Crystal; Symmetry; Theory; E_f [eV/atom]; experimental value
delafossite NdCuO2; -; DFT (r2SCAN); -2.44; -
TlGeSbTe3; P3m1; r²SCAN+rVV10; -0.17; -
cesium copper thorium telluride (CsCuThTe3); Cmcm; DFT (r2SCAN); -1.21; -
Nb2CSe2; P3m1; r²SCAN+rVV10; -0.93; -
TlLaO2; P-3m1; DFT (r2SCAN); -2.54; -
holmium nickel gold antimonide (Ho2NiAuSb2); P-4m2; DFT (PBEsol); -0.84; -
Na3PO4; P-421c; DFT (r2SCAN); -2.33; Na3PO4 (tetragonal, P-421c): formation enthalpy -1917 kJ/mol, or -2.484 eV/atom (298 K)
holmium nickel phosphide (HoNi4P2); P42/mnm; DFT (r2SCAN); -0.88; -
Pr2Ti2O5S2; I4/mmm; hybrid DFT (HSE06); -3.03; -
Tl2Sn2S3; C2/c; r²SCAN+rVV10; -0.48; -
strontium nitride (SrN2); I4/mmm; BEEF-vdW; -0.51; -
RbGeI3; P212121; r²SCAN+rVV10; -0.88; -